First-principles data

HISS gives the (11-20) surface plane of trigonal In2Cu2AgNi (P3m1) (6.6 Å thick) (remark: doubtful: it includes the strain energy of another functional's geometry) a surface energy per unit area of 1.16 J m⁻².
SevenNet-l3i5 (machine-learned potential) gives the (110) surface plane of tetragonal NiPdCo3Fe5 (P4mm) (5.7 Å thick) a surface energy per unit area of 2.92 J m⁻².
WC predicts that the (100) surface plane of orthorhombic SnZr2 (Pnma) (11.8 Å thick) (remark: doubtful: it includes the strain energy of another functional's geometry) has a surface energy per unit area of 1.75 J m⁻².
r2SCAN+D3(BJ)+SOC gives the (11-20) surface plane of hexagonal AlAuNb (P-6m2) (13.1 Å thick) (remark: doubtful: it includes the strain energy of another functional's geometry) a surface energy per unit area of 2.17 J m⁻².
PET-MAD-S 1.6 (machine-learned potential) gives the (101) surface plane of tetragonal Pb2AlHf5 (I4/mcm) (4.9 Å thick) a surface energy per unit area of 1.49 J m⁻².
EAM (force field) gives the (101) surface of Fe2CoPd3 (P4/mmm) (10.3 Å film) a surface energy per unit area of 1.85 J m⁻².
DFT (r2SCAN) gives the (11-20) surface of ScZrCu4Ga2 (P-6m2) (8.3 Å film) a surface energy per unit area of 1.81 J m⁻².
DFT-PBEsol gives the (100) surface plane of tetragonal AgPd2Ti2 (P4/mbm) (11.1 Å thick) a surface energy per unit area of 2.05 J m⁻².
MEAM (force field) gives the (11-20) surface of Mn2Fe2Co (R3m) (7.3 Å film) a surface energy per unit area of 1.94 J m⁻².
DFT-PBEsol gives the (110) surface plane of tetragonal Cu3Ag7 (P4mm) (6.0 Å thick) a surface energy per unit area of 1.25 J m⁻².
optB86b-vdW+SOC predicts that the (111) surface plane of cubic Fe (Fm-3m) (5.9 Å thick) (remark: doubtful: it includes the strain energy of another functional's geometry) has a surface energy per unit area of 3.10 J m⁻². As measured, Fe (Im-3m) has a mean surface energy of 1.95 J/m².
LAK predicts that the (010) surface plane of monoclinic Sn6S2SeTe3 (C2/m) (6.4 Å thick) (remark: doubtful: it includes the strain energy of another functional's geometry) has a surface energy per unit area of 0.33 J m⁻².
DFT (r2SCAN) gives the (11-20) surface plane of trigonal VInCsCl6 (P312) (6.5 Å thick) (remark: not the ground state) a surface energy per unit area of 0.24 J m⁻².
CHGNet 0.3.0 (machine-learned potential) predicts that the (101) surface plane of tetragonal Sn2Ni4Ca (I4/mcm) (13.6 Å thick) has a surface energy per unit area of 0.91 J m⁻².
rev-vdW-DF2 gives the (010) surface of IrP2 (P21/c) (11.6 Å film) (remark: doubtful: it includes the strain energy of another functional's geometry) a surface energy per unit area of 2.07 J m⁻².
SevenNet-l3i5 (machine-learned potential) predicts that the (11-20) surface of Sc2SnN (R-3m) (9.8 Å film) has a surface energy per unit area of 0.94 J m⁻².
DFT (r2SCAN) predicts that the (001) surface plane of monoclinic GaPt2Si (P2_1/m) (18.7 Å thick) has a surface energy per unit area of 1.41 J m⁻².
vdW-DF3-opt1 predicts that the (010) surface plane of monoclinic NbTaN (P2_1/m) (9.3 Å thick) has a surface energy per unit area of 3.04 J m⁻².
EAM (force field) gives the (11-20) surface of W4Mo3 (R3m) (6.7 Å film) a surface energy per unit area of 2.40 J m⁻².
DFT (r2SCAN) predicts that the (10-10) surface of Sr6PtBi2 (P-62m) (15.2 Å film) has a surface energy per unit area of 0.43 J m⁻².
DFT-PBEsol gives the (100) surface plane of orthorhombic CuKO2 (Cmcm) (4.5 Å thick) a surface energy per unit area of 0.21 J m⁻².
MACE-MPA-0 (machine-learned potential) gives the (100) surface of Co3Pt4Ni (I4/mmm) (9.4 Å film) a surface energy per unit area of 2.08 J m⁻².
DFT-PBEsol predicts that the (11-20) surface plane of rhombohedral In3Te2 (R-3m) (4.3 Å thick) has a surface energy per unit area of 0.33 J m⁻².
DFT-PBEsol predicts that the (11-20) surface of CdZn3Se3Te (P3m1) (4.1 Å film) has a surface energy per unit area of 0.22 J m⁻².